When an O atom (in a molecule with no bond to the surface; bonded to C; accepting 2 H bonds from O) of intact adsorbed MeCHO on amorphous SiO2 with 4.1 OH per nm² (coverage 0.69 per nm²) is calculated with r2SCAN ΔSCF on r2SCAN+rVV10 geometries (remark: its lab check passed, but had no case like this; one small patch, and a learned potential made the glass; the surface is metastable, as it has a lower form; at best metastable, as a reacted form is lower), the O 1s XPS shift due to initial-state effects, measured from the substrate's own peak is 0.79 eV.